{"compound": "Si(111) with a single hydrogen atom chemisorbed on each first-layer silicon atom", "system": "etch step (*Si)SiH2Cl + HF(g) + H2O(g) → *SiH + H2O(g) + SiH2ClF(g) (HF breaking the last Si-Si back bond, with H2O as the proton's relay), 1.15 nm² cell", "method": "HSE06-D3(BJ)//r²SCAN+rVV10", "remark": "r2SCAN+rVV10 missed its lab check on barriers", "activation barrier (from the adsorbed state) [eV]": 1.17, "transition-state energy (relative to the separated reactants) [eV]": 0.48, "reverse barrier (from the adsorbed products) [eV]": 1.75, "overall barrier (largest rise from any state to a later one, desorption included) [eV]": 1.19}
{"compound": "β-Si3N4(0001) surface with 6.0 NH2/nm² and 6.0 NH/nm²", "system": "reaction N-H* + SiH2I2 → N-SiHI2* + H2 (first ligand exchange), 1.50 nm² cell", "method": "r²SCAN+rVV10", "remark": "this method missed its lab check on barriers", "activation barrier (from the adsorbed state) [eV]": 1.49, "transition-state energy (relative to the separated reactants) [eV]": 0.80, "reverse barrier (from the adsorbed products) [eV]": 1.91, "overall barrier (largest rise from any state to a later one, desorption included) [eV]": 1.49}
{"compound": "La2Si2O7 in non-crystalline form", "system": "reaction Si-O + H2O → Si-OH + H-O of one molecule with one Si-O bond, at one 1.61 Å bond picked for a low transition state, with the attacked Si bonded to 4 O, and the leaving O to 1 Si and 2 La at angles of 115° and 144° to the bond", "method": "r²SCAN+rVV10", "remark": "barely checked against measurements; a learned potential made the glass; other bonds change too; probably about 0.2 eV too low, to judge by coupled cluster on molecules; the search is unsure in glasses with a metal; the highest of 2 saddles; includes the molecule's move from another atom, where it may react more easily; the attacked bond doesn't fully break", "activation barrier (from the molecule's lowest state beside the bond) [eV]": 0.49}
{"compound": "α-cristobalite SiO2 cut along the (101) plane and hydroxylated to 4.9 Q³ Si–OH groups per nm²", "system": "etch step (*O)2GeF2 + H2O(g) → (*O)GeF2(OH) + *OH (H2O breaking the Ge-O back bond; once the site has reacted with 1 HF; Ge in place of the reacting Si atom), 1.63 nm² cell", "method": "HSE06-D3(BJ)//r²SCAN+rVV10 with a ωB97M-V cluster correction", "remark": "r2SCAN+rVV10 missed its lab check on barriers", "activation barrier (from the adsorbed state) [eV]": 0.75, "transition-state energy (relative to the separated reactants) [eV]": 0.28, "reverse barrier [eV]": 0.31, "overall barrier (largest rise from any state to a later one) [eV]": 0.75}
{"compound": "a-Al2O3 with an OH site density of 7.2 sites/nm²", "system": "reaction C5H9O2* + H2 → tBuCOOH + H* at a full inhibitor layer of pivalic acid (bound by tBuCOOH + OH* → C5H9O2* + H2O; 3.6 per nm²), 1.11 nm² cell", "method": "ωB97M-V//r²SCAN+rVV10", "remark": "r2SCAN+rVV10 missed its lab check on layers' densities and losses; a higher saddle may lie on the way; one patch of a glass that a learned potential made; the slab has a lower form", "activation barrier (from the adsorbed state) [eV]": 1.23, "transition-state energy (relative to the separated reactants) [eV]": 1.18}
{"compound": "amorphous HfO2 with 6.7 F per nm²", "system": "etch step *HfF5 + *O + HF(g) + H2O(g) → *HfF5-F + *O-H + H2O(g) (HF splitting its H-F bond over HfF5 and O, with H2O as the proton's relay), at a site where one Hf atom starts bonded to F at 1.89, F at 2.06, F at 2.09, F at 2.15, F at 2.16, O at 1.96 Å, 1.19 nm² cell", "method": "HSE06-D3(BJ)//r²SCAN+rVV10", "remark": "not checked against measurements; a barrierless path may exist; a higher saddle may lie on the way; a lower path may exist; one patch of a glass that a learned potential made; one site of one small amorphous model; the saddle may be that of another motion; the surface is metastable, as it has a lower form", "activation barrier (from the adsorbed state) [eV]": 0.90, "transition-state energy (relative to the separated reactants) [eV]": -0.94, "reverse barrier (from the adsorbed products) [eV]": 0.45}
{"compound": "otherwise clean germanium(001)-2×1 with one antimony atom bonded to the first atom as its dimer partner", "system": "reaction H* + H* → H2(g) (recombinative desorption) at neighbouring atoms of two dimers in one row (Ge-H and Ge-H), 2.56 nm² cell", "method": "HSE06-D3(BJ)//r²SCAN+rVV10", "remark": "r2SCAN+rVV10 missed its lab check on barriers", "activation barrier [eV]": 1.70, "reverse barrier (from the adsorbed products) [eV]": 0.50}
{"compound": "Si(001)-2x1:H", "system": "reaction SiHCl3(g) + H* → SiHCl2* + HCl(g) (exchange with a surface group; the two bonds swap partners) at a surface Ge atom next to Ge, 2.36 nm² cell", "method": "rev-vdW-DF2//r²SCAN+rVV10", "remark": "not checked against measurements", "activation barrier (from the adsorbed state) [eV]": 1.65, "transition-state energy (relative to the separated reactants) [eV]": 1.34, "reverse barrier (from the adsorbed products) [eV]": 1.10, "overall barrier (largest rise from any state to a later one, desorption included) [eV]": 1.65}
{"compound": "otherwise H-covered 4H-SiC(000-1)", "system": "reaction NH2* → NH* + H* (decomposition of an adsorbed fragment; the group's H moves to a surface C atom that is two bonds from its site) at two neighbouring top atoms (C-NH2 and bare C), 0.98 nm² cell", "method": "HSE06-D3(BJ)//r²SCAN+rVV10 with a ωB97M-V cluster correction", "remark": "r2SCAN+rVV10 missed its lab check on barriers", "activation barrier [eV]": 1.46, "reverse barrier [eV]": 1.82}
{"compound": "bare Ge(100) slab with p(2×2) buckled dimer rows", "system": "etch step (*Ge)2(*GeF)GeF → (*Ge)2GeF2 + *Ge (F moving from its neighbour; once the site has reacted with 1 F2), 1.28 nm² cell", "method": "rev-vdW-DF2//r²SCAN+rVV10", "remark": "r2SCAN+rVV10 missed its lab check on barriers", "activation barrier [eV]": 1.23, "reverse barrier [eV]": 0.24}
{"compound": "clean copper (111) surface", "system": "reaction Ru(EtCp)2 → C14H17Ru* + H* (by C-H scission; Ru(EtCp)2 = bis(ethylcyclopentadienyl)ruthenium) at a full inhibitor layer of CF3COOH (bound by CF3COOH → C2O2F3* + ½ H2; 6.1 per nm²), less one molecule per cell,, 1.48 nm² cell", "method": "r²SCAN+rVV10", "remark": "not checked against measurements; the adsorbed precursor is ionized, so this holds only at about one per cell", "activation barrier (from the adsorbed state) [eV]": 1.59}
{"compound": "a-Ta2O5 with an OH site density of 4.7 sites/nm²", "system": "reaction O-H* + Ru(EtCp)2 → O-Ru(EtCp)* + EtCpH (Ru(EtCp)2 = bis(ethylcyclopentadienyl)ruthenium), 1.27 nm² cell", "method": "HSE06-D3(BJ)//r²SCAN+rVV10", "remark": "r2SCAN+rVV10 missed its lab check on barriers; one patch of a glass that a learned potential made; the slab has a lower form", "activation barrier (from the adsorbed state) [eV]": 1.72, "transition-state energy (relative to the separated reactants) [eV]": 0.10}
{"compound": "clean (0001) surface of ruthenium", "system": "etch step CCl4(g) → CCl3 (on 2 Ru) + Cl (on 3 Ru), where the CCl3 is held only through its Cl, with no bond from its C to the surface (CCl4 breaking its C-Cl bond), 1.01 nm² cell", "method": "r²SCAN+rVV10", "remark": "not checked against measurements; no saddle was found; the barrier from the intact adsorbed state is unknown", "activation barrier (from the start of the path) [eV]": 0.00}
{"compound": "clean Si(001)-(2×1) under −1.5% biaxial strain", "system": "reaction Bi (second layer) + Si (top layer) → Bi (top layer) + Si (second layer) (direct exchange between the top two layers; the two bonded atoms swap places directly, with no adatom or vacancy to help), 2.29 nm² cell", "method": "HSE06-D3(BJ)//r²SCAN+rVV10", "remark": "not checked against measurements; its electronic state is in doubt", "activation barrier (from an intermediate) [eV]": 0.67, "reverse barrier [eV]": 2.06}